Sn2InLu [P4/nmm, tetragonal] | PET-OMAD-S (machine-learned potential) | compression modulus: 66 GPa
Zn2Hg4Se5Te [P3m1, trigonal] | PET-MAD-S 1.6 (machine-learned potential) (remark: without LO-TO splitting) | top zone-centre optical mode: 209 cm⁻¹
PtZr3Hf3Sb2 [P-62m, hexagonal], under biaxial strain of -0.5% in the (11-20) plane | GGA-PBEsol | volume per atom: 20.9 Å³ per atom
TaCsBr6 [C2/m, monoclinic], same cell size and shape as CsTaCl6 | HSE | computed bandgap energy: 2.83 eV
Fe3Ta2Nb [P4/mmm, tetragonal] | mBEEF | volume per atom: 14.1 Å³ per atom
CdAuKSe2 [P2/c, monoclinic] | PET-MAD-S 1.6 (machine-learned potential) | minimum optical phonon frequency ω_min at the Γ point (imaginary modes negative): 36.26 cm⁻¹
ordered FePt2Se0.5S1.5 [Cm, monoclinic] | DFT-LDA | computed bandgap energy: 0.00 eV
ordered In1.5Ga0.5Ge2O7 [R-3m, rhombohedral] | r²SCAN | electron effective mass m*: 0.22 m₀